DFT results

DFT-PBEsol predicts that tetragonal Ga3Fe [P42/mnm, tetragonal] has a softest optical mode frequency at q = 0 (negative if unstable) of 66.99 cm^-1.